formula	system	functional	remark	Ead (negative values indicate attraction to the surface) [eV]
O2 on am-SiO2 with a surface OH concentration of 4.1×10¹⁴ cm⁻²	0.69 intact molecules per nm²	ωB97M-V//r2SCAN+rVV10	the same calculation in r2SCAN+rVV10 missed its lab check; one small patch, and a learned potential made the glass; the surface is metastable, as it has a lower form	-0.22
Si(nPr)Cl3 adsorbed on Si(100)-(2×1), with one Cl on each dimer atom	0.85 intact molecules per nm²	ωB97M-V//r2SCAN+rVV10	not checked against measurements	-0.46
MeNH2 adsorbed on Ru(0001), with a quarter layer of O in hcp hollows (2×2)	0.99 intact molecules per nm²	r2SCAN+rVV10	not checked against measurements	-1.78
aniline adsorbed on aminated monoclinic HfO2(001), with 3.8 bridging NH2 and 3.8 bridging OH per nm²	coverage 0.95 per nm², intact	r2SCAN+rVV10	not checked against measurements; the surface is metastable, as it has a lower form	-1.02
NiCp2 adsorbed on bare Mo(110)	0.89 intact molecules per nm²	rev-vdW-DF2	the same calculation in r2SCAN+rVV10 missed its lab check; partly dissociated, with a bond stretched by over 18%; at best metastable, as a reacted form is lower in r2SCAN+rVV10	-3.91
TiBr4 adsorbed on fluorinated α-Al2O3(0001), with 15.3 bridging F per nm²	coverage 0.73 per nm², intact	r2SCAN+rVV10	not checked against measurements	-0.38